Simulation summary

monoclinic Ce$_2$Mn$_2$C$_3$ (C2/m); r2SCAN; Mn–C nearest-neighbor distance: 1.89 angstrom; Ce–C nearest-neighbor distance: 2.52 angstrom
YNiPt (Imma); r2SCAN; EFG V$_{zz}$ (Y): -1.06 ×10²¹ V/m²; η$_Q$(Y): 0.70; EFG V$_{zz}$ (Ni): -3.25 ×10²¹ V/m²; η$_Q$(Ni): 0.69; magnitude of the Ni quadrupole coupling constant: 12.7 MHz; max. NQR freq. (Ni): 6.86 MHz
Ca(AsF6)2 (I-42d); r2SCAN; magnitude of the As quadrupole coupling constant: 53.2 MHz; max. NQR freq. (As): 26.6 MHz
orthorhombic V$_2$C; r2SCAN; reflectivity (450 nm): 53 %; reflectivity (550 nm): 56 %; reflectivity (633 nm): 57 %; reflectivity (650 nm): 57 %